First-principles data

* SiHCl2 adsorbed on Si-terminated MnP-type RhSi(011) (axes b < a < c) precovered with 4.4 PF3 per nm², 1.58 nm² cell: rev-vdW-DF2 shortest Cl-Si distance (adsorbate Cl, surface Si) 2.42 Å, shortest Si-Rh distance (adsorbate Si, surface Rh) 2.29 Å, longest chlorine-silicon bond length in the adsorbate 2.22 Å, Si–H bond length in the adsorbate 1.48 Å
* Cl* on O-precovered, Si-terminated tetragonal WSi2(112) (14.5 O/nm²), 1.24 nm² cell: rev-vdW-DF2 (remark: the surface itself rearranges; the layer rearranges into a higher form than its reference, and a lower one may exist; the layer has a lower arrangement that the search missed; may include a further rebuilding of the surface) shortest Cl-Si distance (adsorbate Cl, surface Si) 2.02 Å